Formula	Space group	Case	Theory	Remark	Result
sinoite (Si2N2O)	-	H interstitial neighboring a vacancy on the Si sublattice	DFT (r2SCAN)	the host may rearrange around v_Si–H_i(+1); the host may rearrange around v_Si–H_i(-1)	(+1/−1) thermodynamic transition level above the valence band edge 1.26 eV
3R-WS2	-	Ta dopant on a W site, under the most favorable growth conditions for the defect	r2SCAN+rVV10 with HSE06 band edges	-	formation energy E_f of the defect with charge 0 for a Fermi level at the top of the valence band 0.02 eV; formation energy E_f of the defect with charge -1 for a Fermi level at the top of the valence band 0.11 eV
scheelite WCaO4	-	native W interstitial	r2SCAN with HSE06 band edges	further charges may be stable	(+4/+3) thermodynamic transition level above the valence band edge 2.09 eV; (+4/+3) thermodynamic transition level below the conduction band edge 3.59 eV; (+3/+2) thermodynamic transition level above the valence band edge 2.33 eV; (+3/+2) thermodynamic transition level below the conduction band edge 3.36 eV; (+2/+1) thermodynamic transition level above the valence band edge 3.43 eV; (+2/+1) thermodynamic transition level below the conduction band edge 2.25 eV
BaMgC2O6	R-3, no. 148	Li dopant on a Mg site, under the most favorable growth conditions for the defect	r2SCAN with HSE06 band edges	further charges may be stable	formation energy for EF in the middle of the band gap -0.63 eV
NbK3S4(001) surface	Pnma, no. 62	terminated by S over 2 K, from the bulk band edges	hybrid DFT (HSE06)	-	EA 1.82 eV
PdGd2BaO5(100) surface	P4/mbm, no. 127	terminated by Gd over 2 O	DFT (r2SCAN)	-	on-site magnetic moment μ of the outermost Gd atoms 6.82 μ_B
LiRb5O2Te	P4/mmm, no. 123	Rb-on-Li antisite defect	r2SCAN+rVV10 with HSE06 band edges	-	number of singly occupied orbitals in the +1 charge state 1; number of singly occupied orbitals in the 0 charge state 0.00
K5AgO2S	P4/mmm	O vacancy, in the growth that favours it most	r2SCAN+rVV10 with HSE06 band edges	further charges may be stable	formation energy for EF in the middle of the band gap 1.28 eV
AgYSe2	P212121, no. 19	Br dopant on a Se site, site 4a: 0.23 0.59 0.73	r2SCAN with HSE06 band edges	-	(+1/0) thermodynamic transition level above the valence band edge 2.00 eV; (+1/0) thermodynamic transition level below the conduction band edge 0.05 eV
rammelsbergite (NiAs2)	Pnnm	(101) surface, ending in As over Ni	DFT (r2SCAN)	-	surface energy σ 0.72 J/m^2
fluorite-type CaF2	-	interstitial Ni diffusion, neutral charge state	RPA+ on r2SCAN's orbitals	this method missed its lab check	energy barrier for migration in three dimensions 0.70 eV
Cu2InGaTe2Se2	C2	(110) surface, ending in Cu over Se, from the bulk band edges	r2SCAN+rVV10	-	EA 4.60 eV
PtS	P42/m, no. 84	vanadium dopant on a Pt site, Wyckoff position 2c at (0, 0.5, 0)	r2SCAN with HSE06 band edges	further charges may be stable	number of singly occupied orbitals in the +1 charge state 2
InBF4	Pnma, no. 62	-	DFT (r2SCAN)	-	ΔEf -2.73 eV/atom
HgCu2SiSe4(112) surface	I-42m, no. 121	terminated by 2 Se over Se, from the bulk band edges	hybrid DFT (HSE06)	-	ionization energy 5.80 eV
Ga2SiSe	I-42d, no. 122	Ni dopant on a Ga site	r2SCAN with HSE06 band edges	further charges may be stable	(0/−1) thermodynamic transition level above the valence band edge 0.78 eV; (0/−1) thermodynamic transition level below the conduction band edge 0.97 eV; (−1/−2) thermodynamic transition level above the valence band edge 1.32 eV; (−1/−2) thermodynamic transition level below the conduction band edge 0.43 eV
Mg2GeSiN4	Pmn21	Mn on Mg's site	r2SCAN with HSE06 band edges	-	(+2/+1) thermodynamic transition level above the valence band edge 0.64 eV; (+2/+1) thermodynamic transition level below the conduction band edge 3.33 eV; (+1/0) thermodynamic transition level above the valence band edge 1.34 eV; (+1/0) thermodynamic transition level below the conduction band edge 2.63 eV
Bi4Au3La3	I-43d, no. 220	Zr dopant on a La site	DD-RSH-CAM	-	(+1/0) thermodynamic transition level above the valence band edge 0.57 eV; (+1/0) thermodynamic transition level below the conduction band edge 0.00 eV
cubic Y2O3	Ia-3, no. 206	Si dopant on an Y site neighboring a Ca dopant on an Y site	hybrid DFT (HSE06)	some electrons of Si_Y(-2) may be the host's own	Eb for Fermi level at the conduction band minimum (positive if bound) -0.37 eV
Ge3Sb2O9	P63/m, no. 176	vacancy on the O sublattice, 6h position, fractional coordinates 0.26, 0.19, 0.25, optimal growth conditions for forming this defect	r2SCAN+rVV10 with HSE06 band edges	From another starting structure this defect rearranged the whole cell, so a lower form exists, its energies are upper limits, and its levels may be wrong	formation energy for EF in the middle of the band gap 0.99 eV
ZnHgTe2	P-4m2, no. 115	Al dopant on a Zn site, under the most favorable growth conditions for the defect	r2SCAN+rVV10 with HSE06 band edges	-	formation energy E_f of the defect with charge +1 for a Fermi level at the top of the valence band -0.36 eV; formation energy E_f of the defect with charge 0 for a Fermi level at the top of the valence band 0.60 eV
PdP2(110) surface	C2/c, no. 15	terminated by a half layer of P over P and Pd, from the bulk band edges	hybrid DFT (HSE06)	-	EA 4.99 eV
bixbyite In2O3	-	F interstitial neighboring a F interstitial	DFT (r2SCAN)	F_i–F_i can rearrange into a lower defect	(−1/−2) thermodynamic transition level above the valence band edge 0.68 eV
Sc2MgO	R-3m	(10-14) surface, ending in Sc over MgO	DFT (r2SCAN)	-	surface energy σ 1.03 J/m^2